Q: What does r²SCAN give for the point defect Si_Hf in baddeleyite-type HfO2 (charge -1, C1 symmetry, local vibrational mode: the highest of 2, mainly a stretch of O-Si)?
A: The share of the mode's kinetic energy (on an O 1.67 Å from the defect's Si) is 0.69, the share of the mode's kinetic energy (on the defect's Si) is 0.15 and the share of the mode's kinetic energy (on an O 1.70 Å from the defect's Si) is 0.06.

Q: What does r²SCAN give for the H_i–O_i complex in low quartz (SiO2) (charge +1, C1 symmetry, local vibrational mode: the 2nd highest of 3, a bend or wag of H across its bond to O)?
A: The share of the mode's kinetic energy (on the defect's H) is 0.93, the share of the mode's kinetic energy (on the defect's O) is 0.03, the share of the mode's kinetic energy (on an O 1.46 Å from the defect's O) is 0.02 and the angle of the motion from the c axis (for the defect's H) is 59 degrees.